Crystal & Space group & Functional & Computed smallest valence-to-conduction band gap at the same k-point [eV] & lab value \\
\hline
Cd2Zn3O5 & R-3m & r2SCAN & 0.756 & Cd0.4Zn0.6O (alloy, wurtzite, P63mc): optical gap = 2.95 eV (direct, electrodeposited polycrystalline film, optical transmission) \\